Simulation summary

2-atom W cluster on the bare TiN(100) surface, most stable flat-lying geometry by r²SCAN+rVV10 → shortest W-W distance within the cluster 2.26 Å, shortest distance to a surface N atom 1.97 Å, net Bader charge on the cluster -0.06 e, net Hirshfeld spin moment on the cluster 0.4 μB, adhesion energy against the free cluster frozen in this shape (positive if bound) 5.70 eV
2-atom W cluster on H-covered Si(100)-(2×1), each dimer atom bearing one H, putative ground state, reactive adsorption included by r²SCAN+rVV10 (remark: it reacts with the surface, and a lower structure may well be missing) → shortest W-W distance within the cluster 2.40 Å, shortest distance to a surface H atom 1.71 Å, net Bader charge on the cluster 1.85 e, net Hirshfeld spin moment on the cluster 0.0 μB, adhesion energy against the free cluster frozen in this shape (positive if bound) 7.33 eV
5-atom tungsten cluster on the α-cristobalite SiO2(101) surface functionalized with 4.9 NH2 groups per nm², energetically best mounded or standing shape by r²SCAN+rVV10 (remark: may include a change of the surface itself; the surface is metastable, as it has a lower form) → shortest W-W distance within the cluster 2.33 Å, shortest distance to a surface N atom 2.22 Å, net Bader charge on the cluster 0.10 e, net Hirshfeld spin moment on the cluster 1.7 μB, adhesion energy against the free cluster frozen in this shape (positive if bound) 3.63 eV